First-principles data

We ran DFT (r2SCAN) on Os on Hf's site at the I2 stacking fault on (0001) in Hf (space group P63/mmc) and found that its nearest-neighbor distance of Os on the site nearest the fault plane is 2.623 angstrom, its dNN(Os) far from the fault is 2.659 angstrom and its relaxation volume far from the fault is -8.1 Å^3.